Simulation summary

At the HSE12 level, tetragonal calcium bismuth oxide Ca4Bi2O [I4/mmm, no. 139] (+0.5% [100] uniaxial strain) shows a computed energy gap of 1.71 eV.
According to HSE06, 33R-SiC (external pressure of 4 GPa) has a computed energy gap of 2.92 eV. Experimentally, SiC (33R, R3m) at ambient pressure has a band gap of 3.0 eV (4.2 K).
At the PBEsol0 level, rhombohedral scandium molybdenum oxide Sc6MoO12 [R-3, no. 148] shows a computed energy gap of 4.73 eV.
According to SG4, trigonal barium lanthanum palladium phosphide BaLaPd2P2 [P-3m1, no. 164] ((0001)-plane biaxial strain: -2.4%) has a computed energy gap of 0.00 eV.
At the SCAN level, Co4LiGaGe2 [P4/mmm] shows a computed energy gap of 0.00 eV.
At the HSE06 level, orthorhombic In5AlP5Sb [Pmm2, no. 25] (-1% [100] uniaxial strain) shows a computed energy gap of 0.90 eV.
According to WC, monoclinic Cd3Be2STe4 [Cm, no. 8] (shear strain of +3% between the [010] and [100] directions) has a computed energy gap of 1.04 eV.
According to HSE06, LiLa2AuO2Te2 [P-4m2] has a computed energy gap of 2.02 eV.